## MnCaNaO4 in Pnma, #62
r2SCAN+U results
density: 3.08 g/cm³
decomposition energy (negative if stable): 12 meV per atom

## HoTiGe in P4/nmm
r2SCAN results
density: 7.64 g/cm³
DOS at EF: 0.38 per eV per atom

## PbCd2Rh in Fm-3m, #225
r2SCAN results
density: 10.81 g/cm³
decomposition energy (negative if stable): 336 meV per atom
cohesive energy (E_coh): 2.42 eV atom⁻¹
DOS at EF: 0.35 per eV per atom

## Ge2SiSb3 in C2/m, #12
r2SCAN+D4 results
density: 5.23 g/cm³
decomposition energy (negative if stable): 73 meV per atom

## UEr4C4 in I4/m, #87
r2SCAN results
density: 10.24 g/cm³
decomposition energy (negative if stable): 29 meV per atom
DOS at EF: 0.38 per eV per atom

## NbTi8 in I4/mmm, #139
r2SCAN+rVV10 results
density: 5.08 g/cm³
decomposition energy (negative if stable): 96 meV per atom
cohesive energy (E_coh): 5.03 eV atom⁻¹
DOS at EF: 1.49 per eV per atom

## ZnBaO2 in P3_121, #152
r2SCAN+rVV10 results
density: 5.88 g/cm³
decomposition energy (negative if stable): 7 meV per atom
cohesive energy (E_coh): 4.71 eV atom⁻¹

## Ga7Ni2Y3 in Cmmm, #65
r2SCAN results
density: 6.61 g/cm³
decomposition energy (negative if stable): 25 meV per atom
cohesive energy (E_coh): 4.13 eV atom⁻¹
DOS at EF: 0.44 per eV per atom

## moganite (SiO2)
r2SCAN results
density: 2.64 g/cm³
decomposition energy (negative if stable): -427 meV per atom
cohesive energy (E_coh): 6.44 eV atom⁻¹
lab value: SiO2 (quartz, P3121): cohesive energy 1851 kJ/mol (0 K); SiO2 (γ-tridymite (orthorhombic)): density 2.26 g/cm³ (293 K)

## Mn5Na4O12 in C2/c, #15
r2SCAN results
density: 4.02 g/cm³
decomposition energy (negative if stable): 54 meV per atom
cohesive energy (E_coh): 4.60 eV atom⁻¹

## monoclinic VLiO3
r2SCAN results
density: 3.03 g/cm³
decomposition energy (negative if stable): -4 meV per atom
cohesive energy (E_coh): 5.48 eV atom⁻¹
lab value: density 3.0005 g/cm³ (monoclinic)

## ordered Ga0.75Al0.25P in I-42m, #121
r2SCAN results
density: 3.69 g/cm³
decomposition energy (negative if stable): 2 meV per atom

## ScIrSi in Pnma
r2SCAN results
density: 9.23 g/cm³
decomposition energy (negative if stable): -116 meV per atom
cohesive energy (E_coh): 6.51 eV atom⁻¹
DOS at EF: 0.26 per eV per atom

## GaPd4La2Ge3 in P-4m2, #115
r2SCAN results
density: 8.46 g/cm³
decomposition energy (negative if stable): -6 meV per atom
cohesive energy (E_coh): 4.77 eV atom⁻¹
DOS at EF: 0.57 per eV per atom

## AuPd3Mg2 in Cmmm, #65
r2SCAN results
density: 9.83 g/cm³
decomposition energy (negative if stable): -2 meV per atom
DOS at EF: 0.24 per eV per atom

## Ag2Pt3 in R-3m, #166
r2SCAN+rVV10 results
density: 17.00 g/cm³
decomposition energy (negative if stable): 22 meV per atom
cohesive energy (E_coh): 4.98 eV atom⁻¹
DOS at EF: 0.75 per eV per atom